Simulation summary

r²SCAN gives monoclinic rubidium ozonide (P21) (remark: the magnetic order is undecided) a net moment of 0.25 μB per atom.
r²SCAN gives triclinic Au1 Ba24 Mo7 O48 (P-1) a net moment of 0.01 μB per atom.
r²SCAN gives trigonal Si3 Ti4 V1 (P-31m) (remark: the magnetic order is undecided) a net moment of 0.03 μB per atom.
r²SCAN predicts that orthorhombic B3 N1 Ti3 (Cmcm) has a net moment of 0.00 μB per atom.
r2SCAN+rVV10 predicts that rhombohedral In1 Nd2 Te1 (R-3m) (remark: 4f moments left out) has a net moment of 0.00 μB per atom.
r2SCAN+rVV10 predicts that tetragonal barium tritelluride (P-421m) has a net moment of 0.00 μB per atom.
r2SCAN+rVV10 gives rhombohedral Ca1 Pt1 (R-3m) a net moment of 0.00 μB per atom.
r²SCAN predicts that Sc2IrO6 (P321) has a net moment of 0.00 μB per atom.
r²SCAN gives tetragonal Pd15 Pt1 Sn4 (P4/mmm) a net moment of 0.00 μB per atom.
GGA-PBEsol gives orthorhombic As1 Te3 Y4 (Cmmm) a net moment of 0.00 μB per atom.
r²SCAN gives orthorhombic La1 O1 Sn1 (Cmcm) a net moment of 0.00 μB per atom.
r2SCANh gives cubic I1 Mg16 S15 (I-43m) a net moment of 0.00 μB per atom.